Calculated properties

According to r2SCAN on HSE06 geometries, interstitial Ag in α-Al2O3 (R-3c) (charge +2, spin 1/2, about Ci symmetry) has a total spin population on the Ag atoms of 0.43 electrons, a total spin population on the Al atoms of -0.01 electrons and a total spin population on the O atoms of 0.58 electrons.
At the DD-PBE0 on HSE06 geometries level, an Ag_Si center in 4H-carborundum (S = 1/2 defect in 4H, Q = -2, occupying Si_h, ~C1 symmetry) shows a total spin population on the Ag atoms of 0.20 electrons, a total spin population on the C atoms of 0.73 electrons and a total spin population on the Si atoms of 0.07 electrons.
At the r2SCAN on HSE06 geometries level, Ag on Zr's site in monoclinic ZrO2 (P21/c) (charge +2, spin 1/2, about C1 symmetry) (remark: a lower, rearranged state exists) shows a total spin population on the Ag atoms of 0.00 electrons, a total spin population on the O atoms of 1.04 electrons and a total spin population on the Zr atoms of -0.04 electrons.
At the DD-PBE0 on HSE06 geometries level, an Ag_Hf center in monoclinic hafnium dioxide (P21/c) (+2 charge state, S = 1/2, symmetry close to C1) shows a total spin population on the Ag atoms of 0.00 electrons, a total spin population on the Hf atoms of -0.03 electrons and a total spin population on the O atoms of 1.03 electrons.